Calculated properties

compound, symmetry, case, functional, remark, result
CuPt₇Ca₂P₃, No. 119, "neutral P-site vacancy (5-fold site), supercell size: 26 atoms, reference: pure elements", SOGGA, doubtful: it includes the strain energy of another functional's geometry, defect formation enthalpy ΔH_f 3.9 eV
Co₂Mg₂Ge, No. 12, "Si incorporated on the Ge sublattice, substitution level 1/6", PBEsol, doubtful, total spin moment m_s of the cell 0.000 μ_B; maximum site-projected spin moment 0.000 μ_B
2H-CdI₂, -, "nanosheet, number of layers: 4", r2SCAN+rVV10, -, VBM depth below vacuum 6.6 eV
Pd5Zn2Al, I4/mmm, -, HSE06, -, calculated VBM–CBM gap 0.0 eV
VGaMgS₃Se, No. 8, -, PBEsol, -, ΔH_f -0.8 eV atom⁻¹
Zn₂Cd₃SSe₄, No. 8, "neutral Cd-site vacancy (next to 3 S and 1 Se), supercell size: 30 atoms, reference: pure elements", PET-OMat-S (machine-learned potential), -, defect formation enthalpy ΔH_f 3.5 eV
Ga₂AlLi₃S₆, No. 8, -, PBEsol, -, ΔH_f -1.0 eV atom⁻¹
BiIrY, No. 189, -, PET-OMat-S (machine-learned potential), -, polycrystalline shear modulus in the Voigt-Reuss-Hill approximation 44.90 GPa; E_VRH 118.1 GPa; second-order elastic constant C11 178.1 GPa; second-order elastic constant C12 78.17 GPa; second-order elastic constant C13 80.99 GPa; second-order elastic constant C33 133.0 GPa